According to r2SCAN-D4//ωB97X-D3(BJ), the reactant complex of the gas-phase oxidative addition MoCp2 + Si2H6 → Mo(SiH3)2Cp2 (on the triplet surface) (remark: not checked against measurements) has a H_rel (298 K, separated reactants as zero) of -11.3 kJ mol⁻¹.
At the ωB97M-V/C-PCM//B3LYP-D4 level, the aqueous cleavage of the Si-N bond of SiF3-NHSiH3 (a cluster model of silicon nitride) by H2SO4 (3 further explicit waters, etchant at 1 mol/L, its parts already together, associative path) (remark: this method missed its lab check) shows a ΔG of the reactant complex vs. separated reactants (25 °C) of 31.4 kJ mol⁻¹, a Gibbs energy of activation Δ‡G for TS1 measured from the isolated reactants (formation of the Si-O bond, 25 °C) of 41.2 kJ mol⁻¹, a free energy of intermediate 1 (adduct) at 25 °C with respect to the separated reactants of 32.1 kJ mol⁻¹, a G_rel of the 2nd TS (H transfer, 25 °C, reference: reactants at infinite separation) of 30.7 kJ mol⁻¹, a Gibbs free energy of the second intermediate (adduct) relative to the separated reactants at 25 °C of 1.5 kJ mol⁻¹ and a Gibbs free energy of the product complex relative to the separated reactants at 25 °C of -36.2 kJ mol⁻¹.
According to LAK on r2SCAN geometries, a Ga atom (bonded to 4 O; 3.64 Å from the defect) at an O vacancy holding one H (charge -1; as H on metal; the missing O was bonded to 2 In and 1 Zn; nearest metals In at 2.1 Å, In at 2.1 Å, Zn at 2.2 Å, Zn at 2.7 Å and Zn at 3.6 Å) in reduced-density amorphous InGaZnO4 (ρ = 4.75 g cm⁻³) (remark: such values missed their lab check; a learned potential made the glass; metals trap two of the electrons, and in HSE06 such forms are almost never as stable as charge +1) has a ⁷¹Ga QCC (C_Q) of 16.1 MHz.
At the r2SCAN meta-GGA level, a C dangling bond (backed by three Si) near the interface of nitrided SiO2 on 4H-SiC(11-20) (0.8 Å into the 4H-SiC from interface 2) (remark: one site in one model; shallow levels aren't counted) shows an equilibrium charge state for EF = E_VBM of 4H-SiC of 0.00 e and a defect charge state with the Fermi level at the conduction band edge of 4H-SiC of -1 e.
According to r2SCAN + T-matrix, a vacancy on C's site in 4H-SiC in P63mc (4H polytype, hexagonal (h) C site, charge +2) (remark: not checked against measurements; the defect's scattering is probably a little low; a weak resonance can come from the cell's size; a lower structure may have been missed; this charge state may not be the stable one) has a frequency of resonant phonon scattering of 5.7 THz.
According to PBEsol + transition-state theory with r2SCAN vibrations, the Si adatom on the Si/Ta-terminated (101) surface of CuAl2-type Ta2Si (unreconstructed, termination with the lowest surface energy) (remark: the same calculation in r2SCAN missed its lab check on pure metals' adatoms; this ideal face wouldn't be stable in equilibrium; the path runs obliquely to this direction) has a decimal logarithm of the defect diffusivity in cm²/s for surface migration along [-1-11] at 300 °C of -20.6.
According to r2SCAN meta-GGA, wurtzite AlN alloyed with Mg and Ge at 8.33% and 8.33% of the cation sites, respectively (zero stress, single Al40Mg4Ge4N48 SQS, monodomain state) (remark: not checked against measurements) has a C11 of 383 GPa, a C12 of 131 GPa, a C13 of 101 GPa, a C33 of 359 GPa and a C44 of 115 GPa.
At the scalar-relativistic ωB97M-V level, an isolated C⁰–Ni⁰ atom pair (lowest-lying state found, central collision (b = 0), energy in the centre-of-mass frame) (remark: not checked against measurements) shows an apsis of the collision at 1 eV of 1.234 Å, an apsis of the collision at 3 eV of 1.177 Å, an apsis of the collision at 10 eV of 1.054 Å, an apsis of the collision at 30 eV of 0.888 Å, an apsis of the collision at 100 eV of 0.691 Å and an apsis of the collision at 300 eV of 0.524 Å.